DFT results

| crystal | case | method | result |
|---|---|---|---|
| an intermediate of the gas-phase silylation Ir(acac)(CO)2 + Si2Cl6 → Ir(SiCl3)(CO)2 + SiCl3OC(CH3)(CHC(CH3)(O)) | singlet, whose only reacting bonds are the old Ir-O and the new Ir-Si, off the path; acac: acetylacetonate | ωB97X-D3(BJ) | Ir-O distance (bond that the reaction breaks) 2.05 Å; Ir-O Mayer bond order (bond that the reaction breaks) 0.83; Si-Si distance (bond that the reaction breaks) 3.34 Å; Si-Si Mayer bond order (bond that the reaction breaks) 0.09; Ir-Si distance (bond that the reaction forms) 2.37 Å; Ir-Si Mayer bond order (bond that the reaction forms) 0.82 |
| reactant complex of the gas-phase protolysis Ir(acac)(cod) + HN(CH3)2 → Ir(N(CH3)2)(cod) + Hacac | singlet; Hacac: acetylacetone (enol), acac: acetylacetonate, cod: 1,5-cyclooctadiene | ωB97X-D3(BJ) | Ir-O distance (bond that the reaction breaks) 2.08 Å; Ir-O Mayer bond order (bond that the reaction breaks) 0.71; H-N distance (bond that the reaction breaks) 1.02 Å; H-N Mayer bond order (bond that the reaction breaks) 0.93; Ir-N distance (bond that the reaction forms) 2.38 Å; Ir-N Mayer bond order (bond that the reaction forms) 0.21 |